crystal & symmetry & theory & mean Au–neighbor distance (5 nearest neighbors) [Å] & mean Ag–neighbor distance (5 nearest neighbors) [Å] \\
\hline
monoclinic Zn₂Au₃AgMg₂Ca₂ & C2 & DFT (r2SCAN) & 2.696 & 2.711 \\